Co2Mo in Fd-3m, +0.75% uniaxial strain along [001]
functional: EAM (force field)
volume: 13.1 Å³/atom

VNb4Se8 in P6_3/mmc, at 8 GPa
functional: DFT-PBEsol
magnetic moment: 0.12 μB/atom

Bi2Se3, 2D form
functional: MS2
ionization potential: 6.14 eV

ZrO2 in P4_2/nmc, +0.5% uniaxial strain along [001]
functional: DFT-PBE
mean transverse strain: -0.047 %

Cu9EuSi4 in I4/mcm
functional: PBE+U
largest spin moment on one atom: 6.700 μB

Zr2PbCaO6 in Amm2
functional: DFT-PBE
remark: doubtful: it includes the strain energy of another functional's geometry
formation energy: -2.87 eV/atom

body-centered cubic Ti
functional: SevenNet-l3i5 (machine-learned potential)
remark: doubtful: the cell is unstable against strain in DFT
shear modulus (Hill average): 7.95 GPa
Young's modulus (Hill average): 23.25 GPa
elastic constant C11: 108.8 GPa
elastic constant C12: 98.29 GPa
elastic constant C44: 10.49 GPa
experiment: shear modulus = 15.3 GPa (β (bcc), 1273 K, average computed from measured single-crystal constants); Ti (hcp, P63/mmc): Young's modulus = 117 GPa

PbGe9 in Imm2
functional: DFT-r2SCAN
formation energy: 0.07 eV/atom

MoTiCN in Cm, -3.6% biaxial strain in the (001) plane
functional: DFT (LDA)
density of states within about 0.4 eV of the Fermi level: 0.346 states/eV per atom
energy relative to the unstrained cell: 53.19 meV/atom
mean in-plane stress, positive in tension: -23.64 GPa

ZnGa4 in Ccce
functional: DFT-PBE
formation energy: 0.04 eV/atom

TiZrN2 in P4/mmm
functional: DFT-r2SCAN
density of states within about 0.2 eV of the Fermi level: 0.412 states/eV per atom
mean Fermi velocity: 7.395 10⁵ m/s

CuMg3O4 in C2/m
functional: DFT-PBE
density: 4.301 g/cm³
mean distance to the nearest neighbour: 2.051 Å
lattice constant a: 10.06 Å
lattice constant b: 3.049 Å
lattice constant c: 5.160 Å
β of the conventional cell: 102.0 °